First-principles data

We ran PBE+U on Cs<sub>2</sub>Rb<sub>2</sub>Cr<sub>2</sub>O<sub>5</sub> (No. 15) and found that its E<sub>f</sub> is -1.77 eV atom⁻¹.